DFT results

According to r2SCAN energies of spin-polarised determinants, NV⁻ in diamond with cap Ge at (−1.6, −0.5, +0.2)% strain has an E(S=0) − E(S=1) of 0.18 eV.
At the r2SCAN with broken-symmetry determinants level, 3C-SiC:OV⁰ at ε = (+1.5, +1.5, −1)% shows an E(S=0) − E(S=1) of 0.18 eV.